tetragonal GeHfO6Sr2 (P4/mmm) was studied in r2SCAN + SOC, where its VB spin splitting equals 0.00 meV, its linear spin-splitting coefficient for holes equals 0.00 eV Å, its spin splitting ΔCB equals 0.00 meV and its CB spin-splitting coefficient α equals 0.00 eV Å.
Within r2SCAN + SOC, monoclinic Ag2Ga2GeO6 (C2/m) is found to have a VB spin splitting of 0.00 meV, a linear spin-splitting coefficient for holes of 0.00 eV Å, a spin splitting ΔCB of 0.00 meV and a CB spin-splitting coefficient α of 0.00 eV Å.
triclinic C20H19NO4S (P1) was studied in r2SCAN + SOC, where its VB spin splitting equals 0.00 meV and its spin splitting ΔCB equals 0.00 meV.
Within r2SCAN + SOC, monoclinic AuF5Pb (C2/c) is found to have a VB spin splitting of 0.00 meV, a linear spin-splitting coefficient for holes of 0.00 eV Å, a spin splitting ΔCB of 0.00 meV and a CB spin-splitting coefficient α of 0.00 eV Å.
Within r2SCAN + SOC, orthorhombic AlGaLi2O4 (Pmn21) is found to have a VB spin splitting of 0.00 meV and a spin splitting ΔCB of 0.00 meV.
Within r2SCAN + SOC, monoclinic At2F3Tl5 (C2/m) is found to have a VB spin splitting of 0.00 meV, a linear spin-splitting coefficient for holes of 0.00 eV Å, a spin splitting ΔCB of 0.00 meV and a CB spin-splitting coefficient α of 0.00 eV Å.
rhombohedral Br6GaLi2Sc (R3) was studied in r2SCAN + SOC, where its VB spin splitting equals 11 meV, its linear spin-splitting coefficient for holes equals 0.10 eV Å, its spin splitting ΔCB equals 8 meV and its CB spin-splitting coefficient α equals 0.06 eV Å.
monoclinic CdKNaO2 (C2/m) was studied in r2SCAN + SOC, where its VB spin splitting equals 0.00 meV, its linear spin-splitting coefficient for holes equals 0.00 eV Å, its spin splitting ΔCB equals 0.00 meV and its CB spin-splitting coefficient α equals 0.00 eV Å.
orthorhombic H7K3Ru (Fmm2) was studied in r2SCAN + SOC, where its VB spin splitting equals 0.00 meV and its spin splitting ΔCB equals 0.00 meV.
Within r2SCAN + SOC, monoclinic AcBrO8Re2 (C2/m) is found to have a VB spin splitting of 0.00 meV, a linear spin-splitting coefficient for holes of 0.00 eV Å, a spin splitting ΔCB of 0.00 meV and a CB spin-splitting coefficient α of 0.00 eV Å.
Within r2SCAN + SOC, orthorhombic C10H12Br6N4O (Fdd2) is found to have a VB spin splitting of 26 meV and a spin splitting ΔCB of 0.00 meV.
monoclinic Br6GeZn2 (C2/c) was studied in r2SCAN + SOC, where its VB spin splitting equals 0.00 meV, its linear spin-splitting coefficient for holes equals 0.00 eV Å, its spin splitting ΔCB equals 0.00 meV and its CB spin-splitting coefficient α equals 0.00 eV Å.
Within r2SCAN + SOC, tetragonal Ag2BInSe4 (I-4) is found to have a VB spin splitting of 18 meV and a spin splitting ΔCB of 0.00 meV.
Within r2SCAN + SOC, trigonal BiO6RhTe (P-31c) is found to have a VB spin splitting of 0.00 meV, a linear spin-splitting coefficient for holes of 0.00 eV Å, a spin splitting ΔCB of 0.00 meV and a CB spin-splitting coefficient α of 0.00 eV Å.
Within r2SCAN + SOC, triclinic C10H9N3O4 (P-1) is found to have a VB spin splitting of 0.00 meV, a linear spin-splitting coefficient for holes of 0.00 eV Å, a spin splitting ΔCB of 0.00 meV and a CB spin-splitting coefficient α of 0.00 eV Å.
trigonal AlGaN2 (P3m1) was studied in r2SCAN + SOC, where its VB spin splitting equals 0.00 meV and its spin splitting ΔCB equals 0.00 meV.
Within r2SCAN + SOC, Rb2MgZnF6 (Fm-3m) is found to have a VB spin splitting of 0.00 meV, a linear spin-splitting coefficient for holes of 0.00 eV Å, a spin splitting ΔCB of 0.00 meV and a CB spin-splitting coefficient α of 0.00 eV Å.
MgCd4Te5 (R3m) was studied in r2SCAN + SOC, where its VB spin splitting equals 0.00 meV, its spin splitting ΔCB equals 0.00 meV and its CB spin-splitting coefficient α equals 0.11 eV Å.
Within r2SCAN + SOC, BaUON2 (P4/mmm) is found to have a VB spin splitting of 0.00 meV, a linear spin-splitting coefficient for holes of 0.00 eV Å, a spin splitting ΔCB of 0.00 meV and a CB spin-splitting coefficient α of 0.00 eV Å.
trigonal ClH2N3Sr6 (P-3m1) was studied in r2SCAN + SOC, where its VB spin splitting equals 0.00 meV, its linear spin-splitting coefficient for holes equals 0.00 eV Å, its spin splitting ΔCB equals 0.00 meV and its CB spin-splitting coefficient α equals 0.00 eV Å.
Within r2SCAN + SOC, tetragonal HfO8Si2Zr (I-4m2) is found to have a VB spin splitting of 0.00 meV and a spin splitting ΔCB of 0.00 meV.
Within r2SCAN + SOC, monoclinic C2H9Ag2N2S3Sb (Pc) is found to have a VB spin splitting of 8 meV and a spin splitting ΔCB of 25 meV.
monoclinic Cl4InKNa2 (P2/m) was studied in r2SCAN + SOC, where its VB spin splitting equals 0.00 meV, its linear spin-splitting coefficient for holes equals 0.00 eV Å, its spin splitting ΔCB equals 0.00 meV and its CB spin-splitting coefficient α equals 0.00 eV Å.
monoclinic Ba2Br8CsY (P2/m) was studied in r2SCAN + SOC, where its VB spin splitting equals 0.00 meV, its linear spin-splitting coefficient for holes equals 0.00 eV Å, its spin splitting ΔCB equals 0.00 meV and its CB spin-splitting coefficient α equals 0.00 eV Å.